At the r2SCAN meta-GGA level, the Y-In compound Y₃In₅ in Cmcm shows a ΔEf of -0.6 eV atom⁻¹.

According to r2SCANh, the zinc scandium gallium oxide Zn₈ScGa₁₅O₃₂ in R-3m has a ΔEf of -2.1 eV atom⁻¹.

According to r2SCAN meta-GGA, the silver magnesium fluoride Ag₃MgF₆ in P2₁/c has a ΔEf of -2.0 eV atom⁻¹.

According to r2SCAN meta-GGA, SrMgCu4 in F-43m has a ΔEf of 0.0 eV atom⁻¹.

At the HSE06 hybrid DFT level, the magnesium uranium nitride Mg₃UN₄ in P2/c shows a ΔEf of -1.2 eV atom⁻¹.

According to r2SCAN+rVV10, YAl3Ge3 in R-3 has a ΔEf of -0.3 eV atom⁻¹.

At the r2SCAN meta-GGA level, Ca₄MgAl₂Si₃O₁₄ in P1 shows a ΔEf of -3.3 eV atom⁻¹.

At the r2SCAN meta-GGA level, La2MnTiO6 in P21/c shows a ΔEf of -3.3 eV atom⁻¹.

According to r2SCAN meta-GGA, orthorhombic beryllium silicon nitride (without spin polarization) has a ΔEf of -1.4 eV atom⁻¹.

At the r2SCAN+U level, Li₃W₄O₄(PO₄)₅ in Cc shows a ΔEf of -2.4 eV atom⁻¹.

At the r2SCAN meta-GGA level, the cerium palladium arsenide CePd₂As₂ in I4/mmm shows a ΔEf of -0.9 eV atom⁻¹.

According to r2SCAN meta-GGA, hexagonal cerium(III) oxide has a ΔEf of -3.6 eV atom⁻¹. In the lab, it shows a formation enthalpy of -429.31 kcal/mol (hexagonal, 298.15 K, oxygen bomb calorimetry).